Simulation summary

* ordered Ga0.75Al0.25As(11-20) slab [P3m1], 4.0 Å thick: HSE06@PBE calculated lowest direct band-gap energy E_dir 2.579 eV [lab value: Ga0.75Al0.25As (alloy, F-43m): band gap 1.81 eV (film, 300 K, direct, reflectivity)]
* InAl5(010) slab [C2/m], 9.1 Å thick: LDA (remark: doubtful) DOS within ~0.2 eV of EF 0.571 states/eV per atom
* BiSbSeTe2 [R3m], sheet, 2 layers: HSE06@PBE (remark: doubtful) conduction band minimum below the vacuum level 4.3 eV
* ZrHfC2 [R-3m], (10-10) surface, 4.7 Å film: PBEsol DOS within ~0.2 eV of EF 0.862 states/eV per atom
* BP [Imm2], neutral B vacancy, (110)-oriented, in-plane biaxial strain of -1.2%, supercell size 32 atoms: HSEsol (remark: doubtful) cell spin magnetic moment 0.250 μB, maximum site-projected spin moment 0.042 μB
* LaPt5 [P6/mmm], Sr-for-La substitution, 1 of 6 replaced: PET-OMat-S (machine-learned potential) substitution energy E_sub 1.4 eV
* SrH2, film with its surfaces parallel to the (111) planes, film thickness ~10 Å: PBE calculated lowest direct band-gap energy E_dir 3.000 eV
* TiSnSe4 [C2/m]: PBE+D3(BJ) DOS within ~0.2 eV of EF 0.344 states/eV per atom